DFT results

Q: What does r2SCAN give for a neutral Li vacancy (13-fold site) in Li2Si in R-3m (24-atom cell)?
A: The mean density of states in a window of roughly ±0.4 eV centred on EF is 0.174 states/eV per atom.

Task: estimate the PBE result for CsRbPtI6 in #216 (remark: doubtful: it includes the strain energy of another functional's geometry).
Answer: alloy formation enthalpy from the Fm-3m parent compounds Rb2PtI6 and Cs2PtI6 0.406 meV/atom